Computed values

| Compound | Symmetry | Method | net magnetic moment μ [μ_B/atom] |
|---|---|---|---|
| CdCoNiPb | F-43m | HSE06 hybrid DFT | 0.47 |
| CoGaF6 | R-3 | HSE06 hybrid DFT | 0.50 |